## amorphous InZnO_x (In/Zn = 5/1), O atom (bonded to 1 In and 3 Zn; 3.07 Å from the defect) at an O vacancy (charge +2; the missing O was bonded to 1 In and 2 Zn; nearest metals Zn at 2.0 Å, Zn at 2.1 Å, In at 2.3 Å, Zn at 3.2 Å and In at 3.6 Å)
LAK on r2SCAN geometries results
remark: such values missed their lab check; a learned potential made the glass
C_Q (e²qQ/h) of ¹⁷O: -3.14 MHz

## Si₂H₆ on bare La₂O₃(0001) in its hexagonal polymorph, 0.83 intact molecules per nm²
r2SCAN+rVV10 results
remark: not checked against measurements; at best metastable, as a reacted form is lower in r2SCAN+rVV10
adsorption energy, defined as E(adsorbate/surface) − E(surface) − E(free adsorbate): -0.72 eV

## α-quartz SiO₂(10-10) with a vicinal silanol density of 7.6 nm⁻², etch step (*O)3Si(OH) + H2O(g) → (*O)2Si(OH)2 + *OH (H2O breaking the Si-O back bond, with a neighbouring group of the surface as the proton's relay), 1.31 nm² slab model
r2SCAN+rVV10 results
remark: charges from the smooth valence density
overall Bader (AIM) charge on the atoms of gas-phase origin with the products adsorbed on the surface: -0.10 e

## amorphous InGaO_x (In/Ga = 2/1), In atom (bonded to 5 O and 1 H; to 6 O without the defect; 1.92 Å from the defect) at an O vacancy holding one H (charge -1; as H on metal; the missing O was bonded to 2 In and 1 Ga; nearest metals In at 1.9 Å, In at 2.0 Å, Ga at 2.8 Å, In at 3.4 Å and In at 3.4 Å)
r2SCAN results
remark: not checked against measurements; a learned potential made the glass; it may ionize in a larger cell; metals trap two of the electrons, and in HSE06 such forms are almost never as stable as charge +1; includes a lasting rearrangement of the glass; without the cell's charged background, about 0.2 eV higher per unit of positive charge; with the core hole its sign may differ
ΔE_B(In 1s, initial state) with respect to the pristine-film In average: -0.14 eV
initial-state indium 1s core-electron binding energy minus that of the same atom without the defect: 0.23 eV

## GaN, pair made of Al replacing Ga and B replacing Ga, charge +1, Cs symmetry, atom: the defect's Al, with 4 N as neighbours
r2SCAN results
remark: further local modes may be missing
largest wavenumber from the one-atom partial Hessian (rest of the lattice frozen): 486 cm-1
ν̃_E (intermediate-stiffness axis, all other atoms fixed): 483 cm-1
lowest vibrational wavenumber from the single-atom partial Hessian (all other atoms frozen): 431 cm-1

## hydroxylated α-Al₂O₃(0001) (15.3 bridging OH/nm²), B atom (in BCl; bonded to Cl, and to 3 O of the surface) of the adsorbed product of the step O-H* + O-BCl2* → (O)2BCl* + HCl (earlier: BCl3 binds at O-H and loses Cl as HCl), adsorbate coverage of 0.73 per nm²
r2SCAN+rVV10 results
remark: the product may have lower forms
bond distance R(B–Cl): 1.97 Å
minimum B–O bond distance to the substrate: 1.41 Å
maximum bond length r_max(B–O_surf): 1.67 Å
vertical distance above the highest heavy atom of the adsorbate-free surface: 0.3 Å

## H interstitial near the Si(001) interface with HfSiO₄, Δz = 3.7 Å into Si from interface 1 (top (001) face, Si against HfSiO₄), 2 Si bonded in the +1 state, 1 Si in the -1 state
HSE06 results
remark: one site in one model; a metastable level; its depth differs with its charge; this method missed its lab check
E_t − E_v (+1/0), Si: 0.70 eV
E_c − E(+1/0), Si: 0.43 eV
(+1/0) charge transition level above the a-HfSiO₄ VBM: 3.49 eV
(+1/0) charge transition level below the CBM of amorphous HfSiO₄: 2.40 eV

## reaction W(C6H6)2* + O* → W(C6H6)* + cyclo[CH(O)CHCHCHCHCH]* on W(110)
harmonic transition-state theory on optB88-vdW//rev-vdW-DF2 results
remark: the same calculation in rev-vdW-DF2 missed its lab check on barriers; an adsorbate's ring lies on the surface, and has nearly left its metal; only an estimate, as no saddle converged
common logarithm of the rate constant of the back reaction in s⁻¹ per site, at 300 °C and unit coverages: -18.1